DFT results

formula, symmetry, method, calculated minimum direct energy gap [eV]
Cs2Ba(TeO3)2, R-3m, HSE06 hybrid DFT, 4.80